indium zinc oxide (amorphous, 2 In per 1 Zn), In atom (neighbours O at 2.08, 2.11, 2.19, 2.20, 2.34 and 2.35 Å; nearest metal In at 3.12 Å; 6.65 Å from the defect) at an O vacancy holding one H (charge 0; as H on metal; the missing O was bonded to 4 In; nearest metals In at 2.0 Å, In at 2.2 Å, In at 2.2 Å, In at 2.7 Å and Zn at 3.6 Å) by LAK on r2SCAN geometries (remark: not checked against measurements; a learned potential made the glass; it may ionize in a larger cell; the isotropic part lacks core polarization; this form is never the stable one in HSE06) -> A$_{iso}$(¹¹⁵In) 89.0 MHz, smallest-magnitude principal value of the ¹¹⁵In hyperfine tensor 86.0 MHz, ¹¹⁵In hyperfine interaction along the principal axis of second-strongest coupling 86.0 MHz, largest-magnitude eigenvalue of the In-115 hyperfine matrix 94.0 MHz
TiCl$_{2}$* → TiCl* + Cl* on Si-terminated TiSi(210) (b < c < a) by r2SCAN+rVV10//rev-vdW-DF2 (remark: the same calculation in rev-vdW-DF2 missed its lab check; the top lies below the separated reactants or products) -> reaction barrier measured from the adsorbed reactant 1.00 eV
clean monoclinic HfO$_{2}$($\bar{1}$11), ordered monolayer of the thiol C2H6S (R-SH → RS* + H*, R = ethyl, H* on a surface anion) by r2SCAN+rVV10 on rev-vdW-DF2 geometries (remark: not checked against measurements; a small difference, which magnifies errors; at one density or more, protons moved, so the layer isn't quite the equation's product) -> reaction energy per additional molecule as coverage goes from 2.29 to 4.58 nm⁻² (negative if favourable) -1.0 eV
aqueous cleavage of the Si-O bond of Si(OPO(OH)2)(OSiH3)2-OSiH3 (a cluster model of SiO2) by acid hydrolysis with H3O⁺, 3 further explicit waters, etchant at 1 mol/L, associative path by ωB97M-V/C-PCM//B3LYP-D4 (remark: this method missed its lab check; probably too high, as the hydronium must stay beside the bond) -> product-complex free energy at 25 °C, referenced to the free reactants 35.7 kJ/mol
gaseous Sr(OH)2, name: dihydroxostrontium by B2GP-PLYP-D3(BJ)//ωB97X-D3(BJ) (remark: not checked against measurements) -> VIE 9.28 eV, adiabatic ionization energy 8.49 eV, vertical electron affinity (VEA) 0.30 eV, adiabatic electron affinity EA_ad 0.42 eV, vertical photodetachment energy of the anion 0.51 eV
single F-for-O substitution in a low-density model of amorphous InGaZnO$_{4}$ at 5.24 g/cm³, at an O site originally bonded to Zn at 1.99 Å, Zn at 2.00 Å, In at 2.05 Å, In at 2.16 Å, Fermi level at the conduction band minimum, against ½F2 and ½O2 by r²SCAN (remark: a learned potential made the glass; not checked against measurements; one site in one model) -> formation energy of the defect in the +1 charge state -0.71 eV
methylated a-SiO$_{2}$ (SiOCH model) with 2.8 Si-CH$_{3}$ and 1.4 OH per nm², inhibitor layer of FC6H4NH2 (bound by FC6H4NH2 → C6H5NF* + H*, opening a bond of the surface), 1.45 nm² cell by r2SCAN+rVV10 (remark: this method missed its lab check on layers' densities and losses; one patch of a glass that a learned potential made; the slab may have a lower form; this layer may not form) -> differential reaction energy per molecule between coverages of 0 and 0.7 nm⁻² -0.93 eV, differential reaction energy per molecule between coverages of 0.7 and 1.4 nm⁻² -0.77 eV, differential reaction energy per molecule between coverages of 1.4 and 2.1 nm⁻² -0.22 eV, differential reaction energy per molecule between coverages of 2.1 and 2.8 nm⁻² -0.34 eV, differential reaction energy per molecule between coverages of 2.8 and 3.4 nm⁻² -0.30 eV, differential reaction energy per molecule between coverages of 3.4 and 4.1 nm⁻² 0.03 eV
reaction of aqueous OH⁻ with Si(SiH$_{3}$)$_{3}$-F (a cluster model of Si after halogen etching) that breaks the Si-F bond, 1 further explicit water, etchant at 1 mol/L, associative path by ωB97M-V/C-PCM//B3LYP-D4 (remark: this method missed its lab check; with so few waters the separated reactants lie too high, so the etchant seems too reactive) -> ΔG of the reactant complex vs. separated reactants (25 °C) 31.8 kJ/mol, relative Gibbs energy of the intermediate adduct (25 °C, separated reactants taken as zero) -57.8 kJ/mol, ΔG‡(TS2) with respect to the separated reactants for Si–F bond scission at 25 °C -54.2 kJ/mol, product-complex free energy at 25 °C, referenced to the free reactants -66.9 kJ/mol
RuAl in Pm$\bar{3}$m, unsupported 2.32-nm-thick nanosheet with (110) faces, made, 11 atomic layers by PBEsol on rescaled r2SCAN geometries (remark: functionals differ widely on its moments) -> largest atomic moment, m$_{max}$ 0.00 Bohr magnetons
α-Al$_{2}$O$_{3}$, interstitial ruthenium atom, net spin 1 μB at charge +3 and 0 μB at charge +2, in a metastable form at charge +3 by r²SCAN (remark: this method missed its lab check) -> (+3/+2) thermodynamic transition level above the valence band edge 1.07 eV, (+3/+2) thermodynamic transition level below the conduction band edge 6.08 eV
amorphous oxide with a metal composition of In:Ga:Zn = 1:3:2, Zn atom (neighbours O at 1.90, 1.99, 2.03 and 2.09 Å; nearest metal Ga at 3.03 Å; 4.69 Å from the defect) at an O vacancy holding one H (charge 0; as H on metal; the missing O was bonded to 1 In, 1 Ga and 1 Zn; nearest metals Zn at 1.9 Å, In at 2.2 Å, Ga at 2.9 Å, Zn at 3.3 Å and Zn at 3.7 Å) by LAK on r2SCAN geometries (remark: a learned potential made the glass; this form is never the stable one in HSE06) -> local s spin magnetization inside the PAW sphere 0.003 electrons, n$_{p}$↑ − n$_{p}$↓ within the atomic PAW sphere 0.003 electrons, spin-up minus spin-down d occupation in the atom's PAW sphere 0.002 electrons
amorphous oxide with a metal composition of In:Ga:Zn = 1:4:1, O atom (bonded to 2 In, 1 Ga and 1 Zn; 3.30 Å from the defect) at an O vacancy holding one H (charge +1; as H on metal; the missing O was bonded to 3 Ga; nearest metals Ga at 1.8 Å, Ga at 2.0 Å, Ga at 2.2 Å, Ga at 3.1 Å and Zn at 3.1 Å) by r²SCAN (remark: such values missed their lab check; a learned potential made the glass) -> NQCC C_Q for ¹⁷O -3.58 MHz, electric field gradient asymmetry parameter 0.53
cation-deficient wurtzite Al$_{0.67}$Sc$_{0.33}$N with 6.25% of cation sites vacant to compensate Ti on 18.8% of cation sites, stress-free, one quasi-random Al20Sc16Ti9N48 cell by r2SCAN+rVV10 (remark: not checked against measurements) -> cell length a 3.431 Å, lattice constant c 4.464 Å
P-substituted (112)[1$\bar{1}$0] STGB (Si site) of C11b MoSi$_{2}$, 1.22 solute atoms per nm² by r²SCAN (remark: not checked against measurements) -> E$_{seg}$ (best site, relative to the matching site in bulk MoSi$_{2}$, negative if bound) -0.78 eV
gaseous HONH by ωB97M-V//ωB97X-D3(BJ) (remark: not checked against measurements) -> adiabatic ionization energy 9.48 eV
single hydrogen atom at an oxygen vacancy site in a-In$_{2}$O$_{3}$, mean over sites by HISS + transition-state theory with r2SCAN prefactors (remark: a learned potential made the glass; not checked against measurements; in r2SCAN it would probably ionise first at most sites) -> log₁₀ Γ (Γ in s⁻¹), minimum-barrier H hop between metal sites, charge +1, T = 100 °C -12.3, log₁₀ Γ (Γ in s⁻¹), minimum-barrier H hop between metal sites, charge +1, T = 250 °C -5.0, log₁₀ Γ (Γ in s⁻¹), minimum-barrier H hop between metal sites, charge +1, T = 400 °C -0.9
layer of O(ads) on (Mo,N)-terminated β-Mo$_{2}$N(001), 1.08 nm² cell by rev-vdW-DF2 (remark: not checked against measurements; the surface itself rearranges; at best metastable in rev-vdW-DF2; the program warned about an electronic state; may be far too high, as forms that rebuild the surface were set aside) -> average formation energy per adsorbed species at 17.6 per square nanometre, relative to O$_{2}$ in the gas phase -2.63 eV
one He atom on free-standing monolayer 1H-MoS2 with one Mo vacancy, at the transition state for passing through by r2SCAN+rVV10 -> harmonic frequency of the adsorbate's highest mode (frozen substrate) 599 cm^-1, ω$_{harm}$ of the guest (2nd highest mode, fixed sheet) 589 cm^-1, wavenumber of the imaginary mode along the path with the sheet atoms held in place 298 cm^-1
TiAl in P4/mmm, random substitution of aluminum by titanium, 2.9 per 100 lattice sites, or 6% of the Al sites by GGA-PBEsol -> density ρ 3.99 g/cm^3, volume change relative to the perfect crystal with the same number of lattice sites (uncertainty at least 0.5 percentage points) 0.3 %
indium gallium oxide (amorphous, 3 In per 1 Ga), O atom (bonded to 2 In and 1 Ga; 2.86 Å from the defect) at an O vacancy holding one H (charge +1; as H on metal; the missing O was bonded to 1 In and 2 Ga; nearest metals Ga at 2.1 Å, In at 2.3 Å, Ga at 2.7 Å, Ga at 3.3 Å and In at 3.5 Å) by HSE06 on r2SCAN geometries (remark: such values missed their lab check; a learned potential made the glass) -> NQCC C_Q for ¹⁷O 5.13 MHz
the reaction OSiO* → SiO* + O* on Al/Ni-terminated NiAl(110) by optB88-vdW//rev-vdW-DF2 (remark: the same calculation in rev-vdW-DF2 missed its lab check) -> reaction barrier measured from the adsorbed reactant 0.82 eV
bare Mo(110) surface, reaction MoCl5 → MoCl4* + Cl* at a full inhibitor layer of trimethoxy(propyl)silane (bound by Si(nPr)(OMe)3 → SiC5H13O2* + CH2O* + ½ H2; 2.0 per nm²), less one molecule per cell,, 1.54 nm² cell by r2SCAN+rVV10 (remark: not checked against measurements) -> transition-state energy relative to the separated reactants -6.91 eV, activation barrier relative to the adsorbed state 0.36 eV, ΔE, separated reactants → adsorbed products -7.22 eV
pristine Rh(111), Ru atom (bonded to 4 O, and to Rh of the surface) of intact adsorbed RuO4, coverage 1.01 per nm² by RPBE ΔSCF on r2SCAN+rVV10 geometries (remark: not checked against measurements; partly dissociated, with a bond stretched by over 18%; at best metastable, as a reacted form is lower; less sure for a transition metal in a compound) -> Ru 3d5/2 binding energy shift relative to Ru bonded to 4 O in gas-phase RuO$_{4}$, with the work function of the adsorbate-free surface added -8.32 eV
polar orthorhombic (Pca21) Hf0.5Zr0.5O2 with uncompensated vacancies on 1.56% of the O sites, (111) film at 0% biaxial strain, one quasi-random Hf16Zr16O63 cell by r2SCAN+rVV10 -> unit-cell volume per cation site 33.45 Å3, mean polar shift of the anions from ideal fluorite positions 0.295 Å, mean biaxial stress (tension positive) 0.2 GPa